Simulation summary

Q: What does r2SCAN+rVV10 give for the reaction O-H* + MoCl5 → O-MoCl4* + HCl at a full inhibitor layer of (dimethylamino)trimethylsilane (bound by SiMe3(NMe2) + H* → SiC3H9* + C2H7N; 2.5 per nm²) on α-cristobalite SiO2(101) with 4.9 single silanols per nm² (1.63 nm² cell) (remark: not checked against measurements)?
A: The energy of the transition state with respect to the separated reactants is 1.33 eV, the activation barrier relative to the adsorbed state is 1.81 eV, the E$_{TS}$(inhibited) − E$_{TS}$(uninhibited), each at its best site is 2.32 eV, the adsorbed-product state energy with respect to the isolated reactants is 0.80 eV and the reaction energy from the separated reactants to the separated products is 0.43 eV.

Q: What does r2SCAN+rVV10 give for the reaction Al(iBu)3 → Al(iBu)2* + iBu* (Al(iBu)3 = triisobutylaluminium) at a full inhibitor layer of aniline (bound by aniline → C6H6N* + ½ H2; 1.9 per nm²), less one molecule per cell, on Ru (0001), bare (1.57 nm² supercell) (remark: not checked against measurements; from a constrained structure, not a true saddle)?
A: The energy of the transition state with respect to the separated reactants is -2.45 eV.